PBEsol+SOC gives Cr substituting for Al in double perovskite Sr2AlTaO6 in Fm-3m (1 in 4) a total spin magnetic moment of the cell of 2.999 Bohr magnetons, a highest spin moment of any atom of 2.603 Bohr magnetons and a magnitude of the largest atomic orbital magnetic moment of 0.045 Bohr magnetons.

PBEsol predicts that the neutral point defect Si_Ge in ordered Sn0.125Ge0.25Si0.625 in I-42m, tetragonal (32-atom supercell, referenced to the pure elements) has a formation enthalpy of -0.01 eV.

r2SCAN gives a (001)-oriented surface of FeCo2Al8 in Immm, orthorhombic (slab thickness = 15.9 Å) (remark: not the ground state) a total magnetic moment per atom of 0.08 μB per atom.

HISS gives the (001) surface of V2TiO5 in Cmcm (4.9 Å film) (remark: doubtful: this k-mesh is coarse for a metal) an electron affinity of 2.38 eV.

r2SCAN predicts that the point defect Si_Al in TiMo6Al in Pm-3, cubic (1 in every 4 substituted) has a substitution energy of -0.16 eV.

PBEsol predicts that Ta8Ni3Pt in P422 has a bulk modulus B_0 of 239 GPa.

PBEsol predicts that As substituting for P in CrNi5P in P4/mmm (1 in 4) has an average DOS within approximately ±0.4 eV of the Fermi level of 0.862 states/eV per atom, a spin polarisation in the vicinity of the Fermi level of 61.21 %, a total spin magnetic moment of the cell of 12.09 Bohr magnetons and a highest spin moment of any atom of 2.289 Bohr magnetons.

HSE12s predicts that RuCu2Al3 in P4/mmm, tetragonal has an average DOS within approximately ±0.2 eV of the Fermi level of 0.143 states/eV per atom.